First-principles data

| crystal | theory | remark | migration energy barrier in the [1-10] direction [eV] | migration energy barrier in the [22-1] direction [eV] | migration barrier along the easiest direction, referenced to bulk [eV] | migration barrier in the easiest direction minus the bulk's, plus the segregation energy [eV] |
|---|---|---|---|---|---|---|
| diffusion of the interstitial O along the (114)[1-10] symmetric tilt grain boundary in C11b WSi2 | DFT-PBEsol | not checked against measurements | 1.79 | 1.79 | 0.83 | -1.63 |